Computed values

Si2Te3 in P-31m, at 300 K; r2SCAN+rVV10; frequency below which phonons contribute 50% of κL: 37 1/cm; frequency below which phonons contribute 90% of κL: 65 1/cm
HgCdTe2 (mercury cadmium telluride) in #31; r2SCAN+rVV10 and r2SCAN; strongest infrared line wavenumber: 117 1/cm; highest infrared intensity among the vibrational modes: 111 km/mol; summed IR intensity ΣI_IR: 525 km/mol; highest polar longitudinal optical phonon frequency: 157 1/cm